With DFT (LDA), we obtain for In2PAs [P-4m2] (+2% uniaxial strain along [001], other dimensions held) a min. optical phonon freq. at Γ (imag. as negative) of 58.67 1/cm.